{"formula": "Si36N22C28H54 model of a-SiCN:H at 39 at% H", "case": "reaction Si-C + HF → Si-F + H-C of one molecule with one Si-C bond, molecule-free starting structure, one bond selected as typical: 1.89 Å long, 3 N and 1 C on the Si to be attacked, 2 H and 2 Si on the outgoing C, whose other bonds lie at 107°, 110° and 115° to it", "xc": "r²SCAN+rVV10", "remark": "the glass is a bond-switching model", "net Bader charge of the silicon atom under attack [e]": 3.00, "net atomic charge of the leaving C from Bader analysis [e]": -1.45}
{"formula": "organosilicate glass (SiCOH) with CH3/Si = 2/3 (Si27C18O45H54 model)", "case": "reaction Si-O + HF → Si-F + H-O of one molecule with one Si-O bond, final state, one site selected for a low TS, site geometry: d(Si–O) = 1.64 Å, ∠Si–O–Si = 127°, neighbors: 3 O + 1 C (attacked Si), 2 Si (leaving O)", "xc": "r²SCAN+rVV10", "remark": "the glass is a bond-switching model", "net Bader charge of the silicon atom under attack [e]": 3.16, "net atomic charge of the leaving O from Bader analysis [e]": -1.49, "q_Bader(F of the molecule) [e]": -0.86, "Bader charge of the transferred hydrogen [e]": 0.68}